Calculated properties

HSE06 predicts that a Mn_{Mg} center in magnesium monoxide (charge +1, spin 2, about D4h symmetry, nucleus: O with 5 Mg at 2.08 to 2.10 Å and 1 Mn at 2.16 Å, 2.16 Å from the atom with the most spin, mean of 2 alike) has a PAW-sphere p spin population of the atom of 0.060 electrons.
r2SCAN+rVV10 gives a Ga dangling bond with two As and one O back-bond near the Al2O3/cation-terminated In0.5Ga0.5As(001) interface (0.5 Å into the In0.5Ga0.5As from interface 2, the lower cation-terminated (001) face of In0.5Ga0.5As against Al2O3, total charge 0, reaction: Ga-Cl + H2O → Ga-OH + HCl) (remark: one path at one site in one model; not checked against measurements) an activation barrier in the forward direction of 1.64 eV, a reverse reaction barrier of 0.04 eV and a reaction energy, ΔE of 1.59 eV.
PBEsol on HSE06 geometries predicts that Ti on Hf's site next to Y on Hf's site in HfO2 [Pca21] (charge 0, spin 1/2, about C1 symmetry, nucleus: O with 3 Hf at 2.05 to 2.15 Å, 2.71 Å from the atom with the most spin) (remark: a lower, rearranged state exists; the electron may be partly the host's own) has a ¹⁷O hyperfine coupling (A_xx + A_yy + A_zz)/3 of -4.48 MHz, an A_dip(¹⁷O) (A∥ = A_iso + 2A_dip) of -9.44 MHz, an eQV_zz/h at the ¹⁷O nucleus of 0.83 MHz and a ∫(ρ↑ − ρ↓) dV over the atom's Voronoi cell of 0.059 electrons.
r2SCAN predicts that V_{Ga}-S_{O} in beta-gallium sesquioxide [C2/m] (with the Ga site 4-coordinated by O (⟨d⟩ = 1.84 Å) and the O site 3-coordinated by Ga (⟨d⟩ = 1.87 Å), net spin moment 0 μ_B at q = +1, 1 μ_B at q = 0) (remark: one charge is never the lowest (negative U); the same atoms are lower as another defect; it has rearranged away from the named sites; such energies were too low in their lab check) has a vertical defect-to-conduction-band transition energy, initial charge 0 of 2.56 eV.
r2SCAN predicts that a Na_{Nb} center in B-diniobium pentoxide (remark: this charge state isn't settled) has a Na–O nearest-neighbour bond length for charge +4 of 2.15 Å, an off-centre displacement of the Na atom at charge +4 of 0.06 Å, a Na–O nearest-neighbour bond length for charge +1 of 2.14 Å and an off-centre displacement of the Na atom at charge +1 of 0.28 Å.
r2SCAN predicts that an In atom (bonded to 6 O and 1 H; to 6 O without the defect; 1.96 Å from the defect) at interstitial H (charge -1; as H on metal; nearest metals Zn at 1.7 Å, Zn at 2.0 Å, In at 2.0 Å, In at 2.8 Å and Zn at 3.3 Å) in amorphous InZnO_x (In/Zn = 1/2) (remark: not checked against measurements; a learned potential made the glass; it may ionize in a larger cell; usually not the lowest form at this charge; without the cell's charged background, about 0.2 eV higher per unit of positive charge; with the core hole its sign may differ) has an initial-state ΔBE(In 1s) vs. the In mean in the defect-free film of -0.20 eV and an initial-state In 1s core-level binding energy shift relative to the same atom in the defect-free structure of 0.10 eV.
ωB97M-V/C-PCM//B3LYP-D4 predicts that the attack of HCl on Sn(CH3)2(OH)-OSn(OH)2CH3 (a cluster representing a tin-oxo resist) that breaks the Sn–O bond in water (3 extra explicit H2O, [preassociated etchant] = 1 M, via initial coordination of the entering group to the metal) (remark: this method missed its lab check; no saddle was found, so a constrained structure stands in for it; includes the metal's uptake of water; the metal may hold too few waters; forms with a further bridge, which can be much lower, were left out) has a G_rel(TS2) at 25 °C (Sn–O bond rupture, isolated reactants = 0) of -41.0 kJ mol⁻¹.
ωB97M-V with measured sublimation enthalpies predicts that the reaction Ir(hfac)(CO)2(g) + 5/2 CH3OH(g) → Ir(s) + 5/2 CHCF(g) + 2 CO2(g) + 5/2 HCHO(g) + 7/2 HF(g) (hfac: hexafluoroacetylacetonate) (remark: this method missed its lab check) has a ΔH_r at 298 K of 6.93 eV.
HSE06 gives a complex of vanadium replacing Si and Ga replacing Si in 4H-carborundum [P63mc] (lowest formation energy configuration for each q) (remark: not checked against measurements) a hydrostatic strain-induced shift in formation energy for charge state q = 0 at ΔV/V = -1.5% of 134 meV, a hydrostatic strain-induced shift in formation energy for charge state q = 0 at ΔV/V = +1.5% of -131 meV, an E_form(ε_biax = -2%) − E_form(ε_biax = 0), (001) plane, q = 0 of 380 meV, an E_form(ε_biax = +2%) − E_form(ε_biax = 0), (001) plane, q = 0 of -404 meV, a change in defect formation energy at -1% strain under uniaxial stress along [100] for charge state 0, most favorable orientation of 70 meV and a change in defect formation energy at +1% strain under uniaxial stress along [100] for charge state 0, most favorable orientation of -88 meV.
RPBE ΔSCF on r2SCAN+rVV10 geometries gives an N atom (bonded to O and N) of intact adsorbed N2O on bare Al(111) (coverage 0.91 per nm²) (remark: its lab check passed, but had no case like this; at best metastable, as a reacted form is lower) an E_B(N 1s) (E_F = 0, calibrated to one experimental line) of 398.74 eV.
r2SCAN gives ZnO (space group P63mc) doped with 2.6×10²¹ cm⁻³ As (6.25% of the Zn sublattice) (periodic charge-neutral dopants, lattice of the undoped crystal from r2SCAN, site point group m, no spin-orbit coupling) (remark: the same calculation in HSE06 missed its lab check) an optical band gap widening of the undoped host with the same number of electrons in the rigid-band model of 1.998 eV, a rigid-band conductivity effective mass of the pure host at the same free-electron density of 0.584 m0 and an unscreened plasma energy of the undoped host in the rigid-band approximation at the same electron concentration of 2.50 eV.
optB88-vdW//rev-vdW-DF2 gives the reaction Rh(CH2CHCHCH2)(Cp)* + H* → Rh(CH2CHCHCH2)* + CpH* on Rh(100) (remark: the same calculation in rev-vdW-DF2 missed its lab check; an adsorbate's ring lies on the surface, and has nearly left its metal; the saddle is only one stage's, and another may be higher; DFT didn't follow the whole path) a barrier height from the separately adsorbed reactants of 0.86 eV.
r2SCAN predicts that layered hexagonal Al0.75Sc0.25N co-doped with 2.08 cat% Mg and 2.08 cat% Hf, held flat (cell and ions relaxed to zero stress, single Al34Sc12HfMgN48 SQS cell) (remark: not checked against measurements) has a lattice constant a of 3.411 Å and a lattice parameter c of 4.280 Å.
HSE06 predicts that a Re_{Ce} center in cubic ceric oxide (remark: this charge state isn't settled) has a Re–O nearest-neighbour bond length for charge +3 of 1.74 Å, an off-centre displacement of the Re atom at charge +3 of 0.06 Å, a Re–O nearest-neighbour bond length for charge +2 of 1.80 Å, an off-centre displacement of the Re atom at charge +2 of 0.23 Å, a Re–O nearest-neighbour bond length for charge +1 of 1.88 Å and an off-centre displacement of the Re atom at charge +1 of 0.15 Å.
PBE0-D3(BJ)/SMD//B3LYP-D4 gives the aqueous cleavage of the Ti-N bond of Ti(OOH)(OH)2-NHTi(OH)3 (a cluster model of titanium nitride in peroxide) by H2O2 (keeping its O-O bond) (with 3 extra explicit water molecules and 1 M etchant, route where the new group first attaches to the metal) (remark: this method missed its lab check; the change with temperature is unreliable; the vibrations don't confirm a saddle; the metal has fewer neighbors than in many solids, so may react far more easily than its film; the metal may hold too few waters; ωB97M-V's barriers on metals are below measured ones; forms with a further bridge, which can be much lower, were left out) a log10 of the pseudo-first-order Eyring rate constant per bond in s⁻¹ at 80 °C and 1 mol/L etchant of 5.4.
ωB97M-V//ωB97X-D3(BJ) predicts that the product complex of the gas-phase ligand exchange MoO2(acac)2 + SiH2I2 → MoO2(acac)I + SiH2IOC(CH3)(CHC(CH3)(O)) (singlet; acac: acetylacetonate) (remark: not checked against measurements) has a relative enthalpy at 298 K (vs. separated reactants) of -50.1 kJ mol⁻¹.
r2SCAN-D4//ωB97X-D3(BJ) gives Al(CH3)3 + CH3C(O)OH → Al(CH3C(O)O)(CH3)2 + CH4 (protonolysis, gas phase) a reaction enthalpy ΔH_r (298 K) of -227.5 kJ mol⁻¹.
HSE06 predicts that a V_{O} center in rhombohedral perovskite lanthanum aluminium oxide (net magnetization 1 μB (q = +1), 0 μB (q = 0)) (remark: such energies were too low in their lab check) has a vertical transition energy for radiative electron capture, initial charge state +1 of 0.53 eV, a vertical defect-to-conduction-band transition energy, initial charge 0 of 2.63 eV, a vertical emission energy for radiative capture of a hole by the defect in charge state 0 of 2.84 eV and a vertical photoionisation energy for hole release from charge state +1 of 4.93 eV.
r2SCAN+rVV10 gives the added Zr atom (originally bonded to 6 F) carrying 2 dmae (the surface has 2 F fewer; dmae = 2-dimethylaminoethoxide) on β-ZrF4(100) with one additional formula unit of ZrF4 (1.54 nm² supercell) a net Bader charge on the Zr atom of 2.73 e, a total ligand charge from Bader analysis of -0.86 e, an outward displacement of the Zr atom of 1.00 Å, a bond length from the Zr atom to its nearest bonded surface atom of 2.13 Å and a remaining back-bond count of the Zr atom to the surface of 2.
LDA gives polar orthorhombic (Pca21) ZrO2 with Sr on 6.25% of the cation sites and Ta on 12.5% of the cation sites (stress-free, one quasi-random Zr26Ta4Sr2O64 cell) (remark: not checked against measurements) a calculated band gap (counting any defect levels) of 3.52 eV.
HSE06 on r2SCAN+rVV10 geometries predicts that wz-GaN:Li,Ta with 12.5% Li and 12.5% Ta as percentages of all cation sites (cell and ions relaxed to zero stress, single Ga36Li6Ta6N48 SQS cell) (remark: this method missed its lab check) has a calculated band gap (counting any defect levels) of 1.46 eV.
rev-vdW-DF2 predicts that Si3H8 on Ni-terminated δ-Ni2Si(100) (b < a < c setting) with 2.9 CH2CHCH2 nm⁻² preadsorbed (supercell area of 1.05 nm²) (remark: the layer rearranges into a higher form than its reference, and a lower one may exist; an adsorbate has partly split; it may split as it lands) has a total net Bader charge summed over the adsorbate atoms of 0.05 e, an adsorption-induced work function shift Δφ of 0.18 eV and a highest unscaled harmonic adsorbate frequency ω_max of 2124 cm⁻¹.
HSE06 ΔSCF on r2SCAN+rVV10 geometries gives a Fe atom (in C4FeO4; bonded to 4 C, and to N of the surface) of the adsorbed product of the step Fe(CO)5 → Fe(CO)4* + CO on β-Si3N4(0001) with 6.0 NH2 and 6.0 NH per nm² (coverage 0.67 per nm²) (remark: not checked against measurements; the product may have lower forms; less sure, as electrons probably drifted into a level that the hole pulls down; less sure for a transition metal in a compound) a Fe 2p3/2 binding energy shift relative to Fe bonded to 5 C in gas-phase Fe(CO)5 of -2.95 eV.
r2SCAN+rVV10 predicts that the reaction OH* + H2O2 → OOH* + H2O (surface group's replacement) on hydroxylated hexagonal La2O3(0001), with 10.0 OH per nm² (1.20 nm² cell) has a ZPE contribution to the surface reaction barrier E_a, referenced to the adsorbed reactant of -0.06 eV, a zero-point energy correction to the transition-state energy relative to the separated reactants of -0.02 eV and a ZPE correction to the adsorption energy of the unreacted adsorbed state of 0.04 eV.
HSE06 predicts that H_i in a-Sn-Zn-O (Sn:Zn = 1:2) (structure 2, 154 atoms per cell, E_F = E_C, μ = ½E(H2)) (remark: a learned potential made the glass; the activation energy is too high, to judge by measurements on In-Ga-Zn oxides) has an E_f + E_m (lowest formation energy, long-range migration barrier), q = +1 of 0.08 eV.
DLPNO-CCSD(T)/CBS//B3LYP-D4 plus ωB97M-V/SMD solvation predicts that the Ge(OH)3-OSiH3 + HF2⁻ reaction (aqueous, Ge-O cleavage, SiGe oxide cluster model) (no extra explicit waters, [etchant] = 1 mol/L, by an associative mechanism) (remark: this method missed its lab check; with so few waters the barrier may be far off) has a ΔG‡(25 °C, largest rise from reactants or any earlier minimum) of 31.6 kJ mol⁻¹ and a log10 of the pseudo-first-order Eyring rate constant per bond in s⁻¹ at 25 °C and 1 mol/L etchant of 7.3.
r2SCAN+rVV10 on rescaled r2SCAN geometries predicts that interstitial B diffusion in AlSc [Pm-3m] (remark: not checked against measurements; the whole cell distorts at a saddle, so it may depend much on the cell's size) has a migration barrier for 3D diffusion without ZPE correction of 0.73 eV and an energy barrier to diffusion in 3D with zero-point vibrational energy from r2SCAN of 0.68 eV.
PBEsol on HSE06 geometries gives V_{O}-La_{Zr} in zirconium(IV) silicate [I41/amd] (net charge 0, electron spin 1/2, roughly Cs local symmetry) (remark: this charge is never the stable one) a total spin population on the La atoms of 0.08 electrons, a total spin population on the O atoms of 0.33 electrons, a total spin population on the Si atoms of 0.51 electrons and a total spin population on the Zr atoms of 0.08 electrons.
HSE06 predicts that H_{i}-Nb_{Zr} in monoclinic zirconium(IV) oxide (charge +1, spin 1/2, about C1 symmetry, nucleus: O with 1 H at 1.93 Å, 1 Nb at 2.05 Å and 2 Zr at 2.10 to 2.16 Å, 2.05 Å from the atom with the most spin) has a ¹⁷O hyperfine coupling (A_xx + A_yy + A_zz)/3 of 2.32 MHz, an A_dip(¹⁷O) (A∥ = A_iso + 2A_dip) of -3.91 MHz, an eQV_zz/h at the ¹⁷O nucleus of -1.67 MHz, an EFG asymmetry parameter η of 0.38, a ∫(ρ↑ − ρ↓) dV over the atom's Voronoi cell of 0.032 electrons and a PAW-sphere p spin population of the atom of 0.005 electrons.
HSE06 on r2SCAN geometries gives an O atom (bonded to 3 In and 1 Ga; 3.32 Å from the defect) at an O vacancy holding one H (charge -1; as H on metal; the missing O was bonded to 3 In and 1 Zn; nearest metals In at 1.7 Å, Zn at 1.7 Å, In at 2.1 Å, In at 2.5 Å and Ga at 3.6 Å) in InGaZnO4 in the amorphous phase (remark: such values missed their lab check; a learned potential made the glass; it may ionize in a larger cell; metals trap two of the electrons, and in HSE06 such forms are almost never as stable as charge +1) a NQCC C_Q for ¹⁷O of 2.07 MHz.
RPBE on rescaled r2SCAN geometries predicts that a P_{i} center in cobalt disilicide [Fm-3m] (most stable site: P substituting for Co with the Co atom pushed out, P with 1 Co and 8 Si neighbours, Co atoms relaxed off their lattice sites, PH3 as P source, H2 released) (remark: not checked against measurements) has a heat of solution without zero-point correction of 1.21 eV and an energy of dissolution (r2SCAN ZPVE included) of 1.04 eV.
LAK on r2SCAN geometries gives a Ga atom (bonded to 6 O; 3.63 Å from the defect) at interstitial H (charge +1; as a hydroxyl; nearest metals Ga at 2.3 Å, Zn at 2.4 Å, Zn at 2.4 Å, Ga at 2.7 Å and Ga at 3.0 Å) in amorphous In-Ga-Zn-O (In:Ga:Zn = 1:4:1) (remark: such values missed their lab check; a learned potential made the glass) a nuclear quadrupole coupling constant C_Q of ⁷¹Ga of 8.4 MHz.